When Ga₂Ru (Fddd) (at 3 GPa) is calculated with r²SCAN, the softest optical mode frequency at q = 0 (negative if unstable) is 83.13 1/cm.
We ran MACE-MPA-0 (machine-learned potential) on orthorhombic Bi₂SiO₅ (Cmc2₁) (-1.5% biaxial strain in the (100) plane) and found that its V/N is 14.3 Å³/atom.
When PbNi₄Sc (Cmmm) is calculated with GGA-PBEsol, the near-Fermi-level density of states (DOS, window half-width ≈ 0.2 eV) is 0.903 states/eV per atom, the Voigt–Reuss–Hill shear modulus is 57.27 GPa, the Young's modulus (Voigt–Reuss–Hill average) is 152.0 GPa, the VRH Poisson's ratio is 0.327, the longitudinal wave velocity of the polycrystalline aggregate is 4.911 km s⁻¹ and the transverse sound velocity v_t of the polycrystalline aggregate is 2.489 km s⁻¹.
When Ru₃Ge₂ (P3̄m1) is calculated with GGA-PBEsol (remark: without LO-TO splitting), the highest Γ-point phonon frequency is 265 1/cm.
When HgCd₂MgTe₄ (P4̄2m) (at 2 GPa) is calculated with r²SCAN, the theoretical direct band gap is 1.198 eV.
We ran GGA-PBEsol on cubic AlSb (+2.25% shear strain between [110] and [001]) and found that its strain energy E_s is 1.719 meV atom⁻¹ and its shear stress is 0.837 GPa.
We ran r²SCAN on TaFeO₄ (I4̄m2) (-2.4% biaxial strain in the (001) plane) and found that its theoretical electronic band gap is 1.91 eV.
We ran PBEsol+D3 on Rb₃CsTeHI (Imm2) (+3% shear strain between [100] and [010]) and found that its strain energy E_s is 0.762 meV atom⁻¹ and its shear stress is 0.200 GPa.
When Hf2CoN (Cmcm) is calculated with r²SCAN (remark: without LO-TO splitting), the highest Γ-point phonon frequency is 488 1/cm.
We ran DFT-LDA on Te₂O₂I₇F (P1) (remark: doubtful) and found that its electron effective mass is 0.67 m0.
We ran HSE12s on AlIn₃AsSb₃ (Amm2) and found that its V/N is 31.8 Å³/atom.
We ran r²SCAN on RhScH₆ (R3̄m) and found that its ρ is 4.373 g/cc, its mean NN distance is 1.711 Å, its a-axis lattice constant is 4.206 Å, its c lattice constant is 11.44 Å and its avg. NN distance at the Sc site (12 neighbors) is 2.306 Å.
When Sr2PBr (I41/amd) is calculated with optB88-vdW, the C33 is 54.32 GPa, the C44 is 17.75 GPa, the highest zone-center phonon frequency of the computed cell is 262.9 1/cm, the VRH Poisson's ratio is 0.228, the longitudinal wave velocity of the polycrystalline aggregate is 4.179 km s⁻¹ and the transverse sound velocity v_t of the polycrystalline aggregate is 2.482 km s⁻¹.
When Sr₅SSe₄ (I4/mmm) is calculated with HSE, the theoretical electronic band gap is 3.12 eV.
When V₂Hf₂C₃N (Pmmm) (on the lattice of Hf2Ta2C3N) is calculated with GGA-PBEsol, the near-Fermi-level density of states (DOS, window half-width ≈ 0.2 eV) is 0.423 states/eV per atom.
We ran rVV10 on Sn₂As₂STe₄ (P3̄m1) and found that its theoretical electronic band gap is 0.19 eV.
We ran GGA-PBEsol on Ti₃ZrC₄ (Pmmm) and found that its formation enthalpy is -0.87 eV per atom.
When Au₃CuAg₄As₄ (I4̄2m) is calculated with HISS, the theoretical electronic band gap is 0.00 eV.
We ran r²SCAN on OsCs₂O₂F₄ (C2/m) (+1.2% uniaxial strain along [001]) and found that its longest O bond length in the first coordination shell is 1.737 Å and its avg. transverse strain ε_T is -0.291 %.
When AlMo (Pmma) (on the lattice of MoPt) is calculated with revTPSS, the near-Fermi-level density of states (DOS, window half-width ≈ 0.2 eV) is 0.566 states/eV per atom and the mean Fermi velocity ⟨v_F⟩ is 5.402 10⁵ m/s.
We ran ωB97X on Mg2Cd2HgTe5 (Imm2) (-0.8% biaxial strain in the (100) plane) (remark: doubtful: the k-mesh, or the interpolation on it, may be too coarse) and found that its theoretical electronic band gap is 6.15 eV.
We ran HSE on PbFCl-type BaFI and found that its theoretical electronic band gap is 5.23 eV.
We ran r²SCAN+D3(BJ) on AlB₃N₄ (P4̄m2) and found that its V/N is 6.9 Å³/atom.
When CrB-type NbB (+3% shear strain between [001] and [010]) is calculated with r²SCAN, the softest optical mode frequency at q = 0 (negative if unstable) is 221.3 1/cm.